1. Ni9Al2As [P4/mmm]: r2SCAN meta-GGA K_0 203 GPa
2. Li3ScRh2O6 [C2/m]: r2SCAN meta-GGA K_0 125 GPa
3. PdGeSb [P21/c]: r2SCAN meta-GGA K_0 101 GPa
4. Rb2MnSe2 [Ibam]: r2SCAN+rVV10 K_0 24 GPa
5. Ba2NF [Fd-3m]: r2SCAN meta-GGA K_0 53 GPa
6. La3Cu2Al7 [R-3m]: r2SCAN meta-GGA K_0 81 GPa
7. Y2Ga3Sn3 [Pmmm]: r2SCAN meta-GGA K_0 67 GPa
8. MgHfRh2 [P4/mmm]: r2SCAN meta-GGA K_0 153 GPa
9. Mo2Ru3Ga [P4/mmm]: r2SCAN meta-GGA K_0 272 GPa
10. Pt9Ga2Sb [P4/mmm]: r2SCAN meta-GGA K_0 229 GPa
11. SrCa2Sn3Te6 [C2/m]: r2SCAN+rVV10 K_0 42 GPa
12. LaCdB5O10 [P21/c]: r2SCAN meta-GGA K_0 149 GPa
13. V12AuGa3 [Pmmm]: r2SCAN meta-GGA K_0 139 GPa
14. Hf3Fe2Cu [P4/mmm]: r2SCAN meta-GGA K_0 138 GPa
15. LaCoF5 [C2/c]: r2SCAN+U K_0 81 GPa
16. Ba4GaSi3 [Pmm2]: r2SCAN meta-GGA K_0 31 GPa